{"formula": "Pt4S3Te5", "sg": "P3m1", "case": "Br substituting for Te (site 2 of 5), 1 in 20", "xc": "r2SCAN+rVV10", "substitution energy E_sub [eV]": 0.38}
{"formula": "rhombohedral Al2ScYN4", "sg": "R3m", "case": "substitutional Sr on the Y site (Sr_Y), 1 in 4", "xc": "r2SCAN", "substitution energy E_sub [eV]": 4.12}
{"formula": "tetragonal Mg2Sr2SiGe", "sg": "P4mm", "case": "substitutional Zn on the Mg site (Zn_Mg), 1 in 8", "xc": "r2SCAN", "substitution energy E_sub [eV]": 0.35}
{"formula": "cubic BaFeO3", "sg": "Pm-3m", "case": "In substituting for Fe, 1 in 8", "xc": "HSE06", "substitution energy E_sub [eV]": 0.42}
{"formula": "monoclinic Ga3In4Sb7", "sg": "Cm", "case": "substitutional Ge on the In site (Ge_In) (site 1 of 4), 1 in 12", "xc": "r2SCAN+D3(BJ)-ATM", "remark": "doubtful", "substitution energy E_sub [eV]": 0.96}
{"formula": "orthorhombic Ga2NiBa", "sg": "Cmcm", "case": "substitutional Fe on the Ni site (Fe_Ni), 1 in 8", "xc": "r2SCAN", "substitution energy E_sub [eV]": 1.16}
{"formula": "orthorhombic PdZrGe", "sg": "Pnma", "case": "substitutional Sn on the Ge site (Sn_Ge), 1 in 8", "xc": "PBEsol", "remark": "doubtful: it includes the strain energy of another functional's geometry", "substitution energy E_sub [eV]": 1.12}
{"formula": "tetragonal Zn2HgMg2Se5", "sg": "I-4m2", "case": "substitutional P on the Se site (P_Se) (next to 4 Mg), 1 in 25", "xc": "PET-OMat-S+D3(BJ) (machine-learned potential)", "substitution energy E_sub [eV]": 2.35}